First-principles data

| formula | symmetry | system | method | remark | result |
|---|---|---|---|---|---|
| α-Ga2O3 | R-3c | +1.5% shear strain between [0001] and [11-20] | DFT-HSE06 | - | mean nearest-neighbor separation 1.923 Å; shortest O–X distance (X in the first shell) 1.920 Å; maximum first-shell bond length around oxygen 2.099 Å |
| tetragonal Ga5CoLu | P4/mmm | +1.6% strain along the [110] axis, no transverse cell relaxation | DFT-r2SCAN | - | mean nearest-neighbor separation 2.586 Å; shortest Ga–X distance (X in the first shell) 2.447 Å; maximum first-shell bond length around gallium 2.979 Å |
| orthorhombic InCu3SrSe4 | Ama2 | using the SrCu3InS4 cell parameters | DFT-r2SCAN | - | mean nearest-neighbor separation 2.432 Å; mean first-shell distance ⟨R⟩ for the Se site 2.433 Å |
| orthorhombic Al2PtPdSc4 | Pmm2 | using the Y4PdPtAl2 cell parameters | DFT-r2SCAN | - | mean nearest-neighbor separation 2.803 Å; average Sc-site bond length (7 nearest neighbors) 3.054 Å |
| tetragonal PdNiHf8 | P4/mmm | +2% strain along the [110] axis, no transverse cell relaxation | DFT-r2SCAN | - | mean nearest-neighbor separation 2.920 Å; shortest Hf–X distance (X in the first shell) 2.754 Å; maximum first-shell bond length around hafnium 3.570 Å |
| triclinic VNb3O10 | P1 | (001) plane strained biaxially by +1.6%, remaining dimensions unchanged | DFT-r2SCAN | - | mean nearest-neighbor separation 1.818 Å; shortest Nb–X distance (X in the first shell) 1.770 Å; maximum first-shell bond length around niobium 2.352 Å |
| tetragonal GaMg2Zr | I4/mmm | using the ZrIn2Ga cell parameters | DFT-r2SCAN | - | mean nearest-neighbor separation 2.904 Å; average Mg-site bond length (12 nearest neighbors) 3.097 Å |
| orthorhombic Al4SrBaS8 | C222 | (100) plane strained biaxially by +2%, remaining dimensions unchanged | DFT-HSE06 | - | mean nearest-neighbor separation 2.398 Å; shortest Sr–X distance (X in the first shell) 3.193 Å; maximum first-shell bond length around strontium 3.270 Å |
| trigonal PdMn5 | P-3m1 | using the Co5Pd cell parameters | DFT-PBEsol | doubtful | mean nearest-neighbor separation 2.426 Å; average Mn-site bond length (12 nearest neighbors) 2.502 Å |
| tetragonal Ag8Au | I4/mmm | (001) plane strained biaxially by +1.5%, remaining dimensions unchanged | DFT-r2SCAN | - | mean nearest-neighbor separation 2.923 Å; shortest Ag–X distance (X in the first shell) 2.922 Å; maximum first-shell bond length around silver 2.957 Å |
| monoclinic Na6Si2O7 (hexasodium disilicate) | P2/c | using the Ag6Si2O7 cell parameters | DFT-r2SCAN | - | mean nearest-neighbor separation 1.881 Å; mean first-shell distance ⟨R⟩ for the Na site 2.299 Å |
| monoclinic Ga3In2P4As | Cm | +2% strain along the [100] axis, no transverse cell relaxation | DFT-HSE06 | - | mean nearest-neighbor separation 2.432 Å; shortest Ga–X distance (X in the first shell) 2.372 Å; maximum first-shell bond length around gallium 2.478 Å |
| tetragonal Ge3C2 | I-4m2 | using the Si3C2 cell parameters | DFT-PBEsol | - | mean nearest-neighbor separation 1.896 Å; mean first-shell distance ⟨R⟩ for the Ge site 2.128 Å |
| alpha-elemental iron | - | 120° spiral magnetic order | DFT-PBEsol | - | mean nearest-neighbor separation 2.412 Å |
| trigonal W2SrO6 | P-31m | using the CaW2O6 cell parameters | DFT-r2SCAN | - | mean nearest-neighbor separation 2.012 Å; average Sr-site bond length (6 nearest neighbors) 2.395 Å |
| tetragonal Al3InRh4 | P4/mmm | (001) plane strained biaxially by -3%, remaining dimensions unchanged | DFT-r2SCAN | - | mean nearest-neighbor separation 2.561 Å; shortest Al–X distance (X in the first shell) 2.535 Å; maximum first-shell bond length around aluminum 3.097 Å |